{"compound": "WZ AlAs", "system": "N at the As position (N_As)", "method": "hybrid DFT (HSE06)", "ε(1-/0) − Ev [eV]": 2.35, "Ec − ε(1-/0) [eV]": 0.04}
{"compound": "celestine (SrSO₄)", "system": "(001) surface, top layer O, then O and Sr", "method": "DFT (r2SCAN)", "vertical relaxation of surface oxygen (negative towards the centre of the slab) [Å]": 0.05}